Simulation summary

crystal; symmetry; case; theory; remark; activation energy of diffusion at a fixed vacancy concentration [eV]
cubic AlIr; Pm3̄m; vacancy-mediated migration of Ru, Ir-site substitutional–vacancy pair, vacancy also on the Ir site; RPBE on r2SCAN geometries; "the same calculation in r2SCAN missed its lab check; an upper bound"; 4.81
ZrSi2; Cmcm; Pd migration by the vacancy mechanism, on Zr's site, paired with a vacancy of Zr, axes c < a < b; optB86b-vdW on r2SCAN geometries; the same calculation in r2SCAN missed its lab check; 3.50
cubic hafnium carbide (HfC); Fm3̄m; vacancy-mediated migration of Os, Hf-site substitutional–vacancy pair, vacancy also on the Hf site; DFT (r2SCAN); "this method missed its lab check; a lower path may be missing"; 3.94
MoP; P-6m2; Ni migration by the vacancy mechanism, on Mo's site, paired with a vacancy of Mo; RPBE on r2SCAN geometries; the same calculation in r2SCAN missed its lab check; 3.44
cubic ruthenium aluminide (RuAl); Pm3̄m; vacancy-mediated migration of Ga, Al-site substitutional–vacancy pair, vacancy also on the Al site; PBEsol on r2SCAN geometries; "the same calculation in r2SCAN missed its lab check; a structure wasn't relaxed in its final electronic state; an upper bound; the vacancy wasn't relaxed in its final electronic state"; 3.11
hexagonal vanadium aluminum carbide (V₂AlC); P6₃/mmc; vacancy-mediated migration of Re, Al-site substitutional–vacancy pair, vacancy also on the Al site; RPBE on r2SCAN geometries; the same calculation in r2SCAN missed its lab check; 1.38
cubic nickel disilicide (NiSi₂); Fm3̄m; vacancy-mediated migration of Al, Si-site substitutional–vacancy pair, vacancy also on the Si site; optB86b-vdW on r2SCAN geometries; "the same calculation in r2SCAN missed its lab check; an upper bound"; 1.29
TaN; P-62m; Ga migration by the vacancy mechanism, on Ta's site, paired with a vacancy of Ta; DFT (r2SCAN); "this method missed its lab check; may not be converged with the cell's size"; 4.54
Ti2AlN; P63/mmc; V migration by the vacancy mechanism, on Al's site, paired with a vacancy of Al; RPBE on r2SCAN geometries; "the same calculation in r2SCAN missed its lab check; an upper bound"; 0.85
orthorhombic titanium disilicide (TiSi₂); Cmcm; vacancy-mediated migration of Pd, replacing titanium, paired with a titanium vacancy, with a < c < b; DFT (r2SCAN); this method missed its lab check; 4.00
orthorhombic iridium monosilicide (IrSi); Pnma; vacancy-mediated migration of Cu, substitutional on the Si site, paired with a Si vacancy, b < a < c setting; DFT (r2SCAN); this method missed its lab check; 0.44
Pd2Si; P-62m; Sn migration by the vacancy mechanism, on Pd's site, paired with a vacancy of Pd; PBEsol on r2SCAN geometries; "the same calculation in r2SCAN missed its lab check; an upper bound"; 1.13
hexagonal molybdenum monocarbide (MoC); P6̄m2; vacancy-mediated migration of Pd, Mo-site substitutional–vacancy pair, vacancy also on the Mo site; RPBE on r2SCAN geometries; the same calculation in r2SCAN missed its lab check; 2.40
cubic AlOs; Pm3̄m; vacancy-mediated migration of Ni, Os-site substitutional–vacancy pair, vacancy also on the Os site; PBEsol on r2SCAN geometries; "the same calculation in r2SCAN missed its lab check; an upper bound"; 2.97
Mo3Al; Pm-3n; Cd migration by the vacancy mechanism, on Mo's site, paired with a vacancy of Mo; optB86b-vdW on r2SCAN geometries; "the same calculation in r2SCAN missed its lab check; an upper bound"; 2.27
cubic platinum dialuminide (PtAl₂); Fm3̄m; vacancy-mediated migration of K, Al-site substitutional–vacancy pair, vacancy also on the Al site; PBEsol on r2SCAN geometries; the same calculation in r2SCAN missed its lab check; 0.11